| Formula | System | Theory | Remark | Result |
|---|---|---|---|---|
| a 5-layer stack of MoS2 in AbA BcB CbC AcA CbC stacking | sites lettered from the bottom, anions in capitals | LDA | not checked against measurements | VBM relative to the vacuum level above -5.451 eV; CBM vs. vacuum (top surface) -4.638 eV |
| nanosheet of WSe2 with 5 layers arranged as AbA BcB AbA BaB AcA | stacking written from the bottom layer up, anion sites capitalized | LDA | not checked against measurements | VBM relative to the vacuum level above -5.109 eV; CBM vs. vacuum (top surface) -4.149 eV |
| a parallel bilayer of WS2 in AbA BcB stacking | under a vertical pressure of 1 GPa, sites lettered from the bottom, anions in capitals | optB86b-vdW | not checked against measurements | VBM relative to the vacuum level above -5.482 eV; CBM vs. vacuum (top surface) -4.115 eV |
| van der Waals stack of two identically oriented BN monolayers in the Ab Bc arrangement | strain: +2% biaxial, stacking order: bottom → top, anions: uppercase | LDA | not checked against measurements | VBM relative to the vacuum level above -6.049 eV; CBM vs. vacuum (top surface) -1.840 eV |
| a bilayer of H-WSTe (Te-W-S from the bottom) on MoSe2 in AbA BaB stacking | sites lettered from the bottom, anions in capitals, strained to a common lattice | LDA | not checked against measurements | VBM relative to the vacuum level above -6.027 eV; CBM vs. vacuum (top surface) -5.235 eV |
| WSe2/MoSe2/WSe2 van der Waals heterostructure with the bottom-to-top stacking sequence AbA/BcB/CbC | stacking notation starts at the bottom, capitals mark anions, common in-plane lattice imposed on the layers | rev-vdW-DF2 with spin-orbit coupling | not checked against measurements | energy of the valence band top at K measured from the vacuum level above -5.093 eV; layer-projected weight of the valence band maximum (VBM) on layer 1 from the bottom 0.00 %; layer-projected weight of the valence band maximum (VBM) on layer 2 from the bottom 2 %; layer-projected weight of the valence band maximum (VBM) on layer 3 from the bottom 98 %; conduction band edge Ec at 0.56 of the Γ–K distance from the zone center, relative to the vacuum level on the upper side -4.142 eV; layer 1 contribution to the CBM (layers counted from the bottom) 30 % |
| a 3-layer stack of α-In2Se3 (fourfold side down) in AbBcA BcCaB CaAbC stacking | sites lettered from the bottom, anions in capitals | r2SCAN+rVV10 | not checked against measurements; rough, as the gap is nearly or fully closed | VBM energy at 0.30 of the Γ→M path referenced to the vacuum level above -6.707 eV; layer-projected weight of the valence band maximum (VBM) on layer 1 from the bottom 0.00 %; layer-projected weight of the valence band maximum (VBM) on layer 2 from the bottom 0.00 %; layer-projected weight of the valence band maximum (VBM) on layer 3 from the bottom 100 %; conduction band minimum at Γ relative to the top vacuum level -6.781 eV; layer 1 contribution to the CBM (layers counted from the bottom) 0.00 % |